In4AlGaAs4Sb2 [C2]; AM05 (remark: doubtful: it includes the strain energy of another functional's geometry); energy of mixing from In2AlAs2Sb and In2GaAs2Sb in the Imm2 structure: 0.656 meV/atom